{"compound": "4H-carborundum", "system": "complex of a vanadium-on-Si substitution and a Cl-on-C substitution, 4H polytype, charge +3, spin 1/2, on the quasi-cubic site of C and the quasi-cubic site of Si, about Cs symmetry, nucleus: C with 3 Si at 1.86 to 1.87 Å and 1 V at 1.95 Å, 1.95 Å from the atom with the most spin, mean of 2 alike", "method": "r2SCAN on HSE06 geometries", "atomic spin population (Voronoi partitioning) [electrons]": 0.016}
{"compound": "monoclinic HfO2", "space_group": "P21/c", "system": "Ca on Hf's site next to Ta on Hf's site, charge 0, spin 1/2, about C1 symmetry, nucleus: Hf with 7 O at 2.04 to 2.26 Å, 3.98 Å from the atom with the most spin", "method": "PBEsol on HSE06 geometries", "remark": "this charge is never the stable one", "atomic spin population (Voronoi partitioning) [electrons]": 0.007}